{"formula": "Mg-Zr-Pt-Zn compound MgZrPt2Zn2", "sg": "P-3m1", "xc": "DFT-r2SCAN", "abs. cross section per particle volume (small sphere in water, 400–700 nm) [μm²/μm³]": 18, "abs. cross section per particle volume (small sphere in water, 700–1350 nm) [μm²/μm³]": 5.2}
{"formula": "Mn2NiCuSb2 (manganese nickel copper antimonide)", "sg": "R3m", "xc": "DFT-r2SCAN", "worst-axis resistivity scaling figure of merit ρ0 × λ [×10⁻¹⁶ Ω m²]": 22.8, "transport spin polarisation [%]": 100}